At the HSE06 level, MgAg2TeSe4 (space group Imma) (Imma order with 62% unlike pairs) (remark: doubtful: it includes the strain energy of another functional's geometry) shows a relative energy vs. the Imma ordering with 46% heteroatomic pairs of 21.68 meV atom⁻¹.